{"compound": "bare WC(0001), ending in W versus methylated amorphous SiO2 (a model of SiOCH), with 2.8 Si-CH3 and 1.4 OH per nm²", "system": "initial uptake of bis(ethylcyclopentadienyl)ruthenium after the inhibitor aniline (100 Pa; a full layer wherever it stays), gas-phase precursor at a pressure of 10 Pa", "method": "transition-state theory on rev-vdW-DF2//r2SCAN+rVV10 (no better than guessing on published processes)", "remark": "this method missed its lab check on sticking probabilities; first steps on ideal surfaces, not a film's selectivity; one patch of a glass that a learned potential made; the limits are for a further step that takes 1 s or no time; the slab may have a lower form; this approach missed its lab check on selectivity; uptake on SiOCH is rough; uptake on WC(0001) may be too high", "lower bound of log10 of the WC(0001)-to-SiOCH uptake-rate ratio at 150 °C": 8.4, "upper limit of log10 of the uptake rate on WC(0001) over that on SiOCH at 150 °C": 11.3}
{"compound": "isolated neutral K–Re atom pair", "system": "lowest-energy state found, zero impact parameter, as a function of c.m. collision energy", "method": "scalar-relativistic LDA", "remark": "not checked against measurements", "minimum internuclear distance at a collision energy of 300 eV [Å]": 0.839, "minimum internuclear distance at a collision energy of 1000 eV [Å]": 0.608, "minimum internuclear distance at a collision energy of 3000 eV [Å]": 0.4312}